| crystal | symmetry | case | theory | remark | result |
|---|---|---|---|---|---|
| trigonal Au4Ca3In2Zn2 | P-3m1 | neutral indium-on-zinc antisite (In_Zn), 33-atom cell | SG4 | - | density of states within about 0.4 eV of the Fermi level 0.479 states/eV per atom |
| triclinic Ba3GaZn3 | P-1 | zirconium at the barium position (Zr_Ba) (7-fold site), 1 in 12 | r2SCAN | - | density of states within about 0.4 eV of the Fermi level 0.750 states/eV per atom |
| tetragonal FeIr2Mg | P4/mmm | neutral vacant iridium site (Vac_Ir), 32-atom cell | MS-B86bl | - | density of states within about 0.4 eV of the Fermi level 0.751 states/eV per atom; net spin moment of the cell 0.002 μB; largest spin moment on one atom 2.624 μB |
| tetragonal Co3TaTi2 | P4/mmm | - | vdW-DF2 | - | density of states within about 0.4 eV of the Fermi level 1.032 states/eV per atom |
| Mg3Zn8Ga | Cm | neutral Zn vacancy (site 5 of 6), 36-atom cell | PBEsol | - | density of states within about 0.4 eV of the Fermi level 0.293 states/eV per atom |
| monoclinic Al2Y3Zn9 | C2/m | neutral vacant yttrium site (Vac_Y) (17-fold site), 28-atom cell | r²SCAN+SOC | - | density of states within about 0.4 eV of the Fermi level 0.455 states/eV per atom |
| SrRuIr2Ga4 | R-3m | Na substituting for Sr, 1 in 4 | r²SCAN+SOC | - | density of states within about 0.4 eV of the Fermi level 0.380 states/eV per atom |
| orthorhombic Ba2Ge4Rh5 | Fmmm | neutral vacant barium site (Vac_Ba), 33-atom cell | HSE12s | - | density of states within about 0.4 eV of the Fermi level 0.317 states/eV per atom |
| monoclinic B3Ti2 | C2/c | - | r2SCAN | - | density of states within about 0.4 eV of the Fermi level 0.313 states/eV per atom |
| trigonal Al3HfMn8 | P3m1 | indium at the aluminum position (In_Al) (next to 3 Al, 1 Hf and 12 Mn), 1 in 9 | PBEsol | - | density of states within about 0.4 eV of the Fermi level 1.049 states/eV per atom; spin polarisation near the Fermi level 2.28 %; net spin moment of the cell 1.696 μB; largest spin moment on one atom 0.820 μB |
| orthorhombic Ca2IrPt3Si4 | C222 | titanium at the calcium position (Ti_Ca), 1 in 6 | HSEsol | - | density of states within about 0.4 eV of the Fermi level 0.272 states/eV per atom |
| triclinic O2Sc5 | P-1 | molybdenum at the scandium position (Mo_Sc) (site 3 of 3), 1 in 20 | HSE06 | - | density of states within about 0.4 eV of the Fermi level 0.561 states/eV per atom |
| cubic CoIrSc2 | Fm-3m | neutral vacant scandium site (Vac_Sc), 32-atom cell | r²SCAN+rVV10 | - | density of states within about 0.4 eV of the Fermi level 0.532 states/eV per atom; spin polarisation near the Fermi level -36.45 %; largest spin moment on one atom 1.350 μB |
| rhombohedral Al5Mo | R-3c | - | PBEsol | - | density of states within about 0.4 eV of the Fermi level 0.258 states/eV per atom |
| orthorhombic H2O5Sr3V2 | Immm | nitrogen at the oxygen position (N_O) (site 1 of 3), 20% N | PBEsol | not the ground state | density of states within about 0.4 eV of the Fermi level 0.263 states/eV per atom; spin polarisation near the Fermi level 26.19 %; net spin moment of the cell 2.671 μB; largest spin moment on one atom 1.014 μB |
| monoclinic Ba4Ga2O | P21/m | aluminum at the gallium position (Al_Ga) (7-fold site), 1 in 8 | PBEsol | - | density of states within about 0.4 eV of the Fermi level 0.779 states/eV per atom |
| monoclinic Ge2NiSr2 | C2/m | neutral vacant nickel site (Vac_Ni), 30-atom cell | LDA | - | density of states within about 0.4 eV of the Fermi level 0.619 states/eV per atom |
| rhombohedral BCa2Ir | R3m | carbon at the boron position (C_B), 1 in 13 | PBEsol | - | density of states within about 0.4 eV of the Fermi level 0.598 states/eV per atom |
| cubic AsCu3S4 | P-43m | zinc at the arsenic position (Zn_As), 1 in 8 | SCAN+rVV10 | - | density of states within about 0.4 eV of the Fermi level 0.416 states/eV per atom |
| cubic CGa2Ti6 | Fm-3m | aluminum at the gallium position (Al_Ga), 1 in 8 | HSE06 | - | density of states within about 0.4 eV of the Fermi level 0.666 states/eV per atom; spin polarisation near the Fermi level -18.97 %; net spin moment of the cell 11.72 μB; largest spin moment on one atom 0.307 μB |
| Ga6Al2N5As3 | P1 | neutral N vacancy (site 1 of 5), 32-atom cell | SOGGA | - | density of states within about 0.4 eV of the Fermi level 0.131 states/eV per atom |
| monoclinic GaGeMg2 | P21/m | - | HSE06 | - | density of states within about 0.4 eV of the Fermi level 0.196 states/eV per atom |
| VMnNi14 | P4/mmm | - | PBEsol | - | density of states within about 0.4 eV of the Fermi level 1.442 states/eV per atom; spin polarisation near the Fermi level -24.37 %; largest spin moment on one atom 2.852 μB |
| tetragonal Al4CoNi2Ti | P4/mmm | neutral interstitial hydrogen (H_i), 32-atom cell | HSEsol | - | density of states within about 0.4 eV of the Fermi level 0.323 states/eV per atom |
| Y3Pd4Ga4 | C2/m | Pb substituting for Ga, 1 in 12 | SG4 | - | density of states within about 0.4 eV of the Fermi level 0.559 states/eV per atom |
| tetragonal HfMn2Pt9 | P4/mmm | neutral vacant manganese site (Vac_Mn), 24-atom cell | r2SCAN | - | density of states within about 0.4 eV of the Fermi level 0.728 states/eV per atom; spin polarisation near the Fermi level 12.07 %; net spin moment of the cell 13.25 μB; largest spin moment on one atom 4.210 μB |
| tetragonal Pt9SnZn2 | P4/mmm | - | HSE06 | - | density of states within about 0.4 eV of the Fermi level 0.536 states/eV per atom |
| tetragonal BaGa3Mg | I-4m2 | - | HSEsol | - | density of states within about 0.4 eV of the Fermi level 0.289 states/eV per atom |
| hexagonal tungsten carbide | P-6m2 | - | optB88-vdW | - | density of states within about 0.4 eV of the Fermi level 0.167 states/eV per atom |
| CaAg6Ga4 | P-6m2 | - | LDA | - | density of states within about 0.4 eV of the Fermi level 0.358 states/eV per atom |
| monoclinic Ag3Au10Ga9In2La6 | C2 | close pair | PBEsol | - | density of states within about 0.4 eV of the Fermi level 0.531 states/eV per atom; interaction energy of the pair (negative for attraction) 0.123 eV |
| triclinic Au10SrZn2 | P-1 | neutral vacant gold site (Vac_Au) (14-fold site), 26-atom cell | HSE06 | - | density of states within about 0.4 eV of the Fermi level 0.244 states/eV per atom |